## polar orthorhombic (Pca21) ZrO2 with La on 6.25% of the cation sites and Ta on 6.25% of the cation sites, stress-free, one quasi-random Zr28La2Ta2O64 cell, lowest unconstrained path found for polarization reversal in 32 formula units
HSE06 on r2SCAN+rVV10 geometries results
calculated energy band gap (at the transition state): 5.39 eV

## (Zn, Ta) co-doped anatase TiO2 (1 Zn_Ti + 2 Ta_Ti in 8 f.u.), lowest in energy of the arrangements tried, relaxed to σij = 0, Cm space group
LDA results
remark: not checked against measurements
calculated energy band gap: 2.03 eV

## wurtzite GaN:Zr with 6.25% cation-site substitution and 2.08% of cation sites vacant for charge compensation, fully relaxed, one Ga44Zr3N48 SQS, lowest unconstrained polarization switching pathway found for 48 f.u.
HSE06 on r2SCAN+rVV10 geometries results
calculated energy band gap (at the transition state): 2.23 eV

## Ni-doped polar orthorhombic HfO2 (Pca2₁) with Ni on 3.12% of cation sites and charge-compensating vacancies on 1.56% of O sites, fully relaxed, one Hf31NiO63 SQS, lowest unconstrained polarization switching pathway found for 32 f.u.
HSE06 on r2SCAN+rVV10 geometries results
calculated energy band gap (at the transition state): 4.52 eV

## a parallel bilayer of HfS2 on ZrS2 in AbC AbC stacking, sites lettered from the bottom, anions in capitals, strained to a common lattice
LDA results
remark: not checked against measurements
calculated energy band gap: 0.83 eV

## Gd+Ta co-substituted ZrO2 with the tetragonal P42/nmc structure (cation-site fractions: 6.25% Gd, 6.25% Ta), fully relaxed Zr28Gd2Ta2O64 supercell, one special quasi-random structure
HSE06 results
remark: not checked against measurements; 4f levels left out
calculated energy band gap (counting any defect levels): 5.63 eV

## (31-40) 180° domain wall in wurtzite AlP, IDB* wall with one kink per 3.5 unit cells, moving by kink propagation
HSE06 on r2SCAN+rVV10 geometries results
remark: not checked against measurements; small changes of the gap are unreliable
calculated energy band gap (of a single domain, on the supercell's k-mesh): 2.66 eV
calculated energy band gap (with the walls, on the supercell's k-mesh): 2.65 eV
VBM position relative to the single-domain VBM: 0.01 eV
ΔEc relative to a single domain: 0.00 eV

## o-HfO2 (Pca2₁, polar) with 3.12% of O sites vacant and uncompensated, Hf32O62 cell at its equilibrium lattice parameters
r2SCAN results
remark: not checked against measurements
calculated energy band gap (counting any defect levels): 1.58 eV

## wurtzite-type GaN, film orientation (0001), +1% biaxial strain, lowest unconstrained path located for switching 48 formula units
HSE06 on r2SCAN+rVV10 geometries results
calculated energy band gap (at the transition state): 3.02 eV

## centrosymmetric orthorhombic (Pbcn) HfO2 with Ge dopants on 37.5% of the metal sites, fully relaxed Hf20Ge12O64 supercell, one special quasi-random structure
HSE06 on r2SCAN+rVV10 geometries results
remark: not checked against measurements
calculated energy band gap (counting any defect levels): 4.89 eV

## magnesium- and tantalum-codoped wurtzite GaN, with 33.3% and 16.7% of cation sites occupied, respectively, fully relaxed Ga24Mg16Ta8N48 supercell, one special quasi-random structure
r2SCAN results
remark: the same calculation in HSE06 missed its lab check
calculated energy band gap (counting any defect levels): 1.86 eV

## cation-anion co-doped HfO2 (Nb on 3.12% of metal sites, N on 1.56% of anion sites) in the antipolar orthorhombic Pbca phase, fully relaxed Hf31NbO63N supercell, one special quasi-random structure
HSE06 on r2SCAN+rVV10 geometries results
remark: not checked against measurements
calculated energy band gap (counting any defect levels): 4.67 eV